Within HSE06, LiZrAsO5 [C2/c] is found to have a mean electron mass of 0.61 electron masses.
Within PBEsol, Ca1 N1 Rh1 [P4₂/mmc] is found to have a volume of 15.6 Å³ per atom.
Ca3MgN [Pm-3m] was studied in HSE12+SOC, where its lowest optical phonon at the zone centre (negative if imaginary) equals 163.9 cm⁻¹.
Within HSE06+D3(BJ), S1 Se3 Ta4 Ti4 [I4mm] is found to have an energy of formation of -0.96 eV per atom.
Ir3 La1 Ti2 [P4/mmm] was studied in SCAN+rVV10, where its density of states within about 0.4 eV of the Fermi level equals 0.470 states/eV per atom.
Within HSE06, Co2 Ir1 La1 [C2/m] is found to have a volume of 19.8 Å³ per atom.
Within PBEsol, VGe2 [I4/mmm] is found to have an energy of formation of -0.23 eV per atom.
Al3 Cu1 Ti2 [Cmmm] was studied in PBEsol, where its bulk modulus equals 123 GPa.
Within SOGGA11-X, Cs1 H1 O1 [Cmc2₁] (lattice fixed to that of RbHO) is found to have a calculated smallest direct gap of 7.338 eV.
Within optB88-vdW+SOC, gamma′-tetranickel nitride is found to have a density of states within about 0.2 eV of the Fermi level of 1.595 states/eV per atom, a largest spin moment on one atom of 0.609 μB and a largest orbital moment on one atom, in size of 0.092 μB.
Within LDA, S6 Sn2 V1 [R3̄] is found to have a density of states within about 0.2 eV of the Fermi level of 0.418 states/eV per atom.
Mo4 Ta3 [R3m] was studied in HSE06 (remark: doubtful: it includes the strain energy of another functional's geometry), where its energy of formation equals -0.15 eV per atom.
Within PBEsol, Br4 I2 Rb2 V1 [C2/m] is found to have a density of states within about 0.2 eV of the Fermi level of 0.717 states/eV per atom, a spin polarisation near the Fermi level of 99.10 % and a largest spin moment on one atom of 1.102 μB.
Au3Ag2 [C2/m] (-1.2% biaxial strain in the (001) plane) was studied in EAM (force field), where its volume equals 16.7 Å³ per atom.
Within HSE06, Sr2NH [P-3m1] is found to have a calculated band gap of 2.63 eV.
Within PBEsol, Fe1 Nb1 Ni1 Si2 [I4̄m2] (lattice fixed to that of ZrFeNiSi₂) is found to have a lowest optical phonon at the zone centre (negative if imaginary) of 113.8 cm⁻¹.